Calculated properties

clean (10-10) facet of AlN, ordered monolayer of the phosphonic acid C12H11O3P (R-PO(OH)2 → RPO3H* + H*, R = biphenyl-4-yl, H* on a surface anion), 4.32 molecules per nm², 2 per cell by rev-vdW-DF2 (remark: protons moved, so the layer isn't quite the equation's product; the molecules pull a cation off the surface, and may etch it) → average number of molecule–surface bonds 3 per molecule, average length of the bonds between the molecule's oxygen and surface aluminum 1.83 Å
bare (111)-oriented aluminum surface, ordered monolayer of the thiol C7H8S (R-SH → RS* + ½ H2, R = benzyl), 4.84 molecules per nm², 2 per cell by rev-vdW-DF2 → average number of molecule–surface bonds 2 per molecule, average length of the bonds between the molecule's sulfur and surface aluminum 2.46 Å
bare (110)-oriented tantalum surface, ordered monolayer of the alkyne C8H6 (R-C≡CH → RCC* + ½ H2, R = phenyl), 3.72 molecules per nm², 2 per cell by rev-vdW-DF2 → average number of molecule–surface bonds 6.5 per molecule, average length of the bonds between the molecule's carbon and surface tantalum 2.28 Å